Calculated properties

AgAl (P-6m2) / r²SCAN / real relative permittivity (n² − k²) at 633 nm -16 / ε″(633 nm) 37
SrCuAuGe2 (I-4m2) / r²SCAN / 4p orbital population per Ge atom (occupied states) 3.4 / barycentre of the filled part of the Ge 4p band referenced to the Fermi energy -3.07 eV